DFT results

| Formula | Space group | Functional | Optical absorption per unit volume of a small spherical particle in water between 400 and 700 nm [μm²/μm³] | Optical absorption per unit volume of a small spherical particle in water between 700 and 1350 nm [μm²/μm³] |
|---|---|---|---|---|
| Sr4AuBi2Sb2 | C2/m | r²SCAN+rVV10 | 12 | 2.3 |